Computed values

Crystal  Symmetry  System  Functional  Electronic density of states near the Fermi level (within about 0.2 eV) [states/eV per atom]  Average Fermi velocity [10⁵ m/s]
zirconium vanadium nitride (ZrVN$_{2}$)  P-3m1  -4.5% biaxial strain parallel to (0001), zero out-of-plane strain  r2SCAN meta-GGA  0.558  3.829